Calculated properties

| Crystal | Space group | Case | Functional | Remark | Result |
|---|---|---|---|---|---|
| tetragonal CdB2O4 | I4/m | at the lattice parameters of MgB2O4 | PBEsol | - | harmonic mean of the directional hole effective masses 1.391 mₑ |
| C2N2Te3 | Pnma | at 2 GPa | r2SCAN+rVV10 | doubtful | harmonic mean of the directional hole effective masses 1.034 mₑ |
| rhombohedral Li2TlAsI6 | R-3 | - | r2SCAN | - | harmonic mean of the directional hole effective masses 0.454 mₑ; Hill-averaged shear modulus G_H 7.37 GPa; isotropic Young's modulus in the Voigt–Reuss–Hill (VRH) scheme 18.46 GPa; elastic constant C11 29.93 GPa; elastic constant C12 9.03 GPa |
| tetragonal CsCu2P | I4_1/amd | at 2 GPa | HSE06 | doubtful | harmonic mean of the directional hole effective masses 0.823 mₑ |
| orthorhombic GeSiCSn | I2_12_12_1 | +1% uniaxial deformation along [010] | PBEsol | doubtful | harmonic mean of the directional hole effective masses 0.222 mₑ |
| orthorhombic CO2 | Pbcn | - | HSE06+D3 | doubtful | harmonic mean of the directional hole effective masses 3.468 mₑ |
| FeVAs2O8F2 | P-1 | - | GAM | doubtful | harmonic mean of the directional hole effective masses 1.936 mₑ |
| trigonal Li3AcSb2 | P-3m1 | - | r2SCAN | - | harmonic mean of the directional hole effective masses 0.317 mₑ |
| InSiTe3 | C2/m | - | AK13 | - | harmonic mean of the directional hole effective masses 0.599 mₑ |
| Rb2GeBr2I2 | I4/mmm | - | vdW-DF3-opt2 | - | harmonic mean of the directional hole effective masses 0.217 mₑ |
| orthorhombic BaLuAgS3 | Cmcm | +1% biaxial strain parallel to (001) | PBEsol | - | harmonic mean of the directional hole effective masses 0.515 mₑ |
| trigonal Mg2BeCd3Se6 | P3m1 | - | PBEsol | - | harmonic mean of the directional hole effective masses 0.315 mₑ; Hill-averaged shear modulus G_H 15.33 GPa; isotropic Young's modulus in the Voigt–Reuss–Hill (VRH) scheme 41.93 GPa; elastic constant C11 72.42 GPa; elastic constant C12 41.17 GPa |
| rhombohedral Sc2SeTe2 | R3m | -2.4% biaxial strain parallel to (0001) | r2SCAN+rVV10 | - | harmonic mean of the directional hole effective masses 0.280 mₑ; E_strained − E_unstrained 11.01 meV per atom; ⟨σ_∥⟩ (tension positive) -2.652 GPa |
| Pb3SeTe2 | P-3m1 | - | PBEsol | doubtful | harmonic mean of the directional hole effective masses 0.103 mₑ |
| monoclinic Al4BAs3Sb2 | Cm | - | r2SCAN | doubtful | harmonic mean of the directional hole effective masses 0.246 mₑ |
| rhombohedral CsGeF3 | R3c | - | LAK | - | harmonic mean of the directional hole effective masses 1.240 mₑ |